* Al5W (P6_322), pair made of interstitial O and a W vacancy: RPBE (remark: not checked against measurements) E_f − E_f,min for O sites, Al-rich limit bounded by zero native defect formation energy 0.60 eV, E_f − E_f,min for O sites, W-rich limit bounded by zero native defect formation energy 3.00 eV, defect formation energy relative to the lowest-energy O site, with chemical potentials halfway between their extremes 1.80 eV
* Al2Sc (Fd-3m), pair made of interstitial O and an Al vacancy: RPBE (remark: not checked against measurements) E_f − E_f,min for O sites, Al-rich limit bounded by zero native defect formation energy 1.39 eV, E_f − E_f,min for O sites, Sc-rich limit bounded by zero native defect formation energy 0.47 eV, defect formation energy relative to the lowest-energy O site, with chemical potentials halfway between their extremes 0.93 eV
* Zr4Al3 (P6/mmm), interstitial O next to a vacancy of Zr, vacancy on the 2d Zr site: PBEsol (remark: not checked against measurements; a lower pair with a displaced host atom isn't counted; only metastable, as the same atoms are lower as a pair) E_f − E_f,min for O sites, Zr-rich limit bounded by zero native defect formation energy 3.73 eV, E_f − E_f,min for O sites, Al-rich limit bounded by zero native defect formation energy 2.54 eV, defect formation energy relative to the lowest-energy O site, with chemical potentials halfway between their extremes 3.14 eV
* Ni2Al3 (P-3m1), off-center O on the Ni site: PBEsol (remark: not checked against measurements; a lower pair with a displaced host atom isn't counted) E_f − E_f,min for O sites, Ni-rich limit bounded by zero native defect formation energy 0.27 eV
* Al3Li (Pm-3m), interstitial O next to a vacancy of Al: PBEsol (remark: not checked against measurements; may not be converged with the cell's size) E_f − E_f,min for O sites, Al-rich limit bounded by zero native defect formation energy 0.93 eV, E_f − E_f,min for O sites, Li-rich limit bounded by zero native defect formation energy 0.82 eV, defect formation energy relative to the lowest-energy O site, with chemical potentials halfway between their extremes 0.87 eV